DFT results

With DFT (PBEsol), we obtain for rhombohedral SnSiO3 (R3m) a bulk modulus of 180 GPa.